First-principles data

monolayer WS2 on bilayer MoS2 in the AbA BaB AbA stacking configuration, stacking written from the bottom layer up, anion sites capitalized, lattice mismatch fully accommodated by strain by DFT-LDA (remark: not checked against measurements) -> lattice constant a 3.124 Å, ΔV (top vacuum − bottom vacuum) 40.5 mV, out-of-plane dipole moment per unit area P_2D (positive upward) 0.359 pC/m
Ag in Fm-3m, free-standing 0.48 nm diameter [110] nanowire, 3 atoms per unit cell by PBEsol + non-self-consistent spin-orbit coupling on rescaled r2SCAN geometries -> electronic density of states at the Fermi energy, N(EF) 0.542 states/(eV atom)
gaseous SnMeI⁺, doublet, cation of: iodo(methyl)tin by ωB97X-D3(BJ) -> zero-point energy correction 0.982 eV, lowest harmonic frequency 97 1/cm, harmonic wavenumber of the highest-frequency mode 3223 1/cm
tungsten–iridium neutral-atom pair in isolation, pair potential normalized to the Coulomb repulsion of the bare nuclei, lowest electronic state obtained by scalar-relativistic r2SCAN (remark: not checked against measurements; lacks spin-orbit coupling, which matters here) -> screening function Φ(R = 1.8 Å) -3.5e-05, screening function Φ(R = 2 Å) -0.000106
gas-phase dissociative ionization e⁻ + MoCl4(PMe3) → MoCl3(PMe3)⁺ + Cl + 2 e⁻ by ωB97M-V//ωB97X-D3(BJ) (remark: not checked against measurements) -> thermochemical onset at 0 K 9.95 eV
B1 N1 in F-43m, S replacing N by DD-RSH-CAM (remark: a further charge may be stable; this method missed its lab check) -> most positive stable charge state 1 e, minimum stable charge q_min 0.00 e
hydrogenated amorphous silicon nitride (SiN:H) with 20% H (modelled as Si44N62H26), reaction Si-H + H2O → Si-OH + H2 of one molecule with one Si-H bond, at one 1.48 Å bond picked for a low transition state, with the attacked Si bonded to 1 H and 3 N, and the leaving H to 1 Si, with the molecule beside it, before it reacts by r2SCAN+rVV10 (remark: the glass is a bond-switching model) -> Bader atomic charge Q of the attacked silicon centre 3.00 e, Bader effective charge of the departing H atom -0.68 e, partial charge (Bader) on the molecule's O -1.28 e, transferred-H Bader charge 0.64 e
amorphous SiO2 slab carrying 4.1 F atoms per nm² of surface, etch step (*O)SiF3 + CHF3(g) → *OCHF2 + SiF4(g) (CHF3 breaking the last Si-O back bond; once the site has reacted with 1 HF), initial coordination shell of the reacting Si: 3 F at 1.56, 1.57 and 1.57 Å plus 1 O at 1.61 Å, scissile bond 1.61 Å, supercell area 1.45 nm² by transition-state theory on HSE06-D3(BJ)//r2SCAN+rVV10 with a CCSD(T) cluster correction (remark: r2SCAN+rVV10 missed its lab check on barriers; one patch of a glass that a learned potential made; one site of one small amorphous model; the surface is metastable, as it has a lower form) -> log10 of the rate of passage through the TS in s⁻¹ per free site from the gas-phase reactant at 1 Torr and 25 °C -43.1, log10 of the rate of passage through the TS in s⁻¹ per free site from the gas-phase reactant at 1 Torr and 250 °C -24.3, log10 of the rate of passage through the TS in s⁻¹ per free site from the gas-phase reactant at 1 Torr and 600 °C -14.1, log10 of the rate constant in s⁻¹ for reaction from the adsorbed state at 25 °C -33.7
NiAl in Pm-3m, free-standing 0.61 nm thick (110) film, 3 atomic layers, with 8.6 F atoms/nm² adsorbed in an ordered layer on the top face by PBEsol on rescaled r2SCAN geometries (remark: this method missed its lab check on elements' work functions) -> (Φ_top + Φ_bottom)/2 5.00 eV
oxygen-vacancy–fluorine complex near the interface of an amorphous HfO2 film on amorphous In3GaZn2O8, in the amorphous HfO2, 0.1 Å away from interface 1 by r2SCAN meta-GGA (remark: one site in one model; a lower structure may be missing; not checked against measurements) -> E_reaction (passivation, F2 reservoir) at EF = E_midgap of amorphous In3GaZn2O8, negative for exothermic -3.13 eV, reaction energy of passivation by HF with release of 1/2 H2, Fermi level at midgap of amorphous In3GaZn2O8 (negative = exothermic) -0.32 eV
bare Ru(0001), reaction RuO4 → RuO3* + O* (dissociative adsorption), 1.01 nm² cell by r2SCAN+rVV10 (remark: this method missed its lab check on barriers; a lower path may exist; no saddle was found) -> reaction barrier referenced to the starting point of the path 0.00 eV
an O dangling bond (backed by one Si) near the interface of SiO2 on Si(001) (model 2), 3.8 Å into the amorphous SiO2 from interface 2, Fermi level at the VBM of Si, against H2 molecules by HISS (remark: one site in one model; not checked against measurements) -> formation energy of the charge state 0 defect from the hydrogen-passivated site 3.20 eV